Calculated properties

Crystal	Space group	System	expt.	Method	Remark	Work function φ [eV]
AuCu3-type In₃Sc(111)	Pm-3m, No. 221	7.7 Å thick film	-	GGA-PBEsol	-	4.08
BiSbTe₃	-	substitutional Si impurity at the Sb site (Si_Sb) (5-fold site) in a sheet, 1 in every 6 substituted	-	r2SCAN+rVV10	doubtful	4.25
CoGeIrSi(001)	P2₁, No. 4	9.6 Å thick film	-	GGA-PBEsol	-	4.56
HfS₄V	P2/m, No. 10	freestanding sheet, layer count 1	-	GGA-PBE	-	5.95
Ge₂NiPt(100)	Pmn2₁, No. 31	3.6 Å thick film	-	GGA-PBEsol	-	4.65
C₃Hf₂Ta(10-10)	P-3m1, No. 164	11.1 Å thick film	-	GGA-PBEsol	-	3.82
AlAuTe₂(11-20)	R3m, No. 160	6.7 Å thick film	-	vdW-DF-cx	-	4.68
Ni2AsBi	P-6m2	(11-20) surface, 3.8 Å film	-	PBE+rVV10L	-	4.08
AlTh₂	-	(101) surface slab, approximately 11 Å thick, with La on the outermost Th sites	-	GGA-PBEsol	-	2.94
marcasite-type ruthenium diarsenide(100)	-	8.1 Å thick film	-	GGA-PBE	-	4.70
α-niobium subcarbide(100)	Pnma, No. 62	10.9 Å thick film	-	GGA-PBEsol	-	3.37
Se₄SnV	P2/m, No. 10	freestanding sheet, layer count 2	-	PBE+D3(BJ)	-	5.43
AgCo(10-10)	R-3m, No. 166	4.7 Å thick film	-	GGA-PBE	-	4.53
molybdenum disulphide	-	substitutional Fe impurity at the Mo site (Fe_Mo) in a sheet, 1 in every 12 substituted	-	GGA-PBE	-	4.99
GaInSb₂(010)	Cm, No. 8	8.6 Å thick film	-	GGA-PBEsol	-	4.35
HfSe₄Ta	P2/m, No. 10	freestanding sheet, layer count 2	-	DFT-LDA	-	5.11
monoclinic cobalt monogermanide(110)	C2/m, No. 12	10.7 Å thick film	-	r2SCAN meta-GGA	-	4.83
B2 AlRu	Pm-3m	(110) surface, 8.4 Å film	-	BLYP	-	4.32
θ-TaN	P-6m2	(11-20) surface, 5.9 Å film	TaN (phase not stated): work function = 4.3 eV (film, approximate, gate metal)	GGA-PBE	-	4.44
body-centered tetragonal indium(110)	-	4.9 Å thick film	In (I4/mmm): work function = 4.09 eV (polycrystal, photoelectric effect)	GGA-PBE	-	4.03
tantalum monocarbide	-	(001) surface slab, approximately 11 Å thick, with Nb on the outermost Ta sites	-	GGA-PBEsol	-	3.70
MoN₂Ti(10-10)	P-3m1, No. 164	12.3 Å thick film	-	GGA-PBEsol	-	3.91
PtCu3	Pm-3m	(111) surface, 10.8 Å film	-	GGA-PBEsol	-	5.04
PtSe₃TeTi	-	freestanding sheet	-	r2SCAN meta-GGA	doubtful	4.49